formula & system & method & remark & result \\
\hline
an isolated pair of neutral Ga and W atoms & lowest electronic state found, relative to the separate atoms & scalar-relativistic MP2 & not checked against measurements; lacks spin-orbit coupling, which matters here & interatomic potential at 1 Å 168.3 eV; interatomic potential at 1.1 Å 105.9 eV; interatomic potential at 1.2 Å 67.35 eV; interatomic potential at 1.3 Å 42.98 eV; interatomic potential at 1.4 Å 27.44 eV; interatomic potential at 1.5 Å 17.28 eV \\
isolated neutral Ar–Re atom pair & lowest state found, E(AB) − E(A) − E(B) & scalar-relativistic CCSD(T) & not checked against measurements; lacks spin-orbit coupling, which matters here & interatomic potential at 1.6 Å 13.33 eV; interatomic potential at 1.8 Å 6.801 eV; interatomic potential at 2 Å 3.518 eV; interatomic potential at 2.2 Å 1.972 eV; interatomic potential at 2.4 Å 1.171 eV; interatomic potential at 2.6 Å 0.707 eV \\
isolated neutral As–Rb atom pair & lowest state found, E(AB) − E(A) − E(B) & scalar-relativistic PBE0 & not checked against measurements & interatomic potential at 2.2 Å 1.526 eV; interatomic potential at 2.4 Å 0.276 eV; interatomic potential at 2.6 Å -0.476 eV; interatomic potential at 2.8 Å -0.868 eV \\
isolated neutral Li–C atom pair & lowest state found, E(AB) − E(A) − E(B) & scalar-relativistic ωB97M-V & not checked against measurements & interatomic potential at 0.05 Å 3906.1 eV; interatomic potential at 0.07 Å 2527.4 eV; interatomic potential at 0.1 Å 1549.7 eV; interatomic potential at 0.125 Å 1121.0 eV; interatomic potential at 0.15 Å 848.1 eV; interatomic potential at 0.2 Å 523.8 eV \\
an isolated pair of neutral As and W atoms & lowest electronic state found, relative to the separate atoms & scalar-relativistic LDA & not checked against measurements & interatomic potential at 0.35 Å 8388.9 eV; interatomic potential at 0.4 Å 5696.0 eV; interatomic potential at 0.45 Å 4003.9 eV; interatomic potential at 0.5 Å 2877.1 eV; interatomic potential at 0.6 Å 1509.0 eV; interatomic potential at 0.7 Å 827.7 eV \\
isolated neutral N–Mn atom pair & lowest state found, E(AB) − E(A) − E(B) & scalar-relativistic LDA & not checked against measurements & interatomic potential at 0.9 Å 27.05 eV; interatomic potential at 1 Å 12.70 eV; interatomic potential at 1.1 Å 4.353 eV; interatomic potential at 1.2 Å -0.485 eV; interatomic potential at 1.3 Å -3.081 eV; interatomic potential at 1.4 Å -4.225 eV \\
isolated neutral Ar–Te atom pair & lowest state found, E(AB) − E(A) − E(B) & scalar-relativistic ωB97M-V & not checked against measurements & interatomic potential at 0.25 Å 9716.2 eV; interatomic potential at 0.3 Å 6449.9 eV; interatomic potential at 0.35 Å 4355.8 eV; interatomic potential at 0.4 Å 3062.2 eV; interatomic potential at 0.45 Å 2229.7 eV; interatomic potential at 0.5 Å 1674.9 eV \\
isolated neutral Al–Tl atom pair & lowest state found, E(AB) − E(A) − E(B) & scalar-relativistic Hartree-Fock & not checked against measurements & interatomic potential at 0.6 Å 873.9 eV; interatomic potential at 0.7 Å 526.5 eV; interatomic potential at 0.8 Å 333.0 eV; interatomic potential at 0.9 Å 213.3 eV \\
isolated neutral Kr–Xe atom pair & lowest state found, E(AB) − E(A) − E(B) & scalar-relativistic MP2 & the same calculation in r2SCAN missed its lab check on noble gases' repulsion below 80 eV & interatomic potential at 3 Å 0.542 eV; interatomic potential at 3.25 Å 0.209 eV; interatomic potential at 3.5 Å 0.064 eV; interatomic potential at 3.75 Å 0.006 eV \\
isolated neutral Co–Bi atom pair & lowest state found, E(AB) − E(A) − E(B) & scalar-relativistic Hartree-Fock & not checked against measurements; lacks spin-orbit coupling, which matters here & interatomic potential at 1.6 Å 18.47 eV; interatomic potential at 1.8 Å 8.771 eV; interatomic potential at 2 Å 4.219 eV; interatomic potential at 2.2 Å 2.122 eV \\
isolated neutral Cl–Ge atom pair & lowest state found, E(AB) − E(A) − E(B) & scalar-relativistic Hartree-Fock & not checked against measurements & interatomic potential at 0.5 Å 1075.0 eV; interatomic potential at 0.6 Å 585.7 eV; interatomic potential at 0.7 Å 336.9 eV; interatomic potential at 0.8 Å 208.3 eV; interatomic potential at 0.9 Å 135.6 eV; interatomic potential at 1 Å 90.39 eV \\
an isolated pair of neutral Na atoms & lowest electronic state found, relative to the separate atoms & scalar-relativistic LDA & not checked against measurements & interatomic potential at 0.8 Å 89.77 eV; interatomic potential at 0.9 Å 54.60 eV; interatomic potential at 1 Å 33.03 eV; interatomic potential at 1.1 Å 20.19 eV; interatomic potential at 1.2 Å 12.55 eV; interatomic potential at 1.3 Å 7.951 eV \\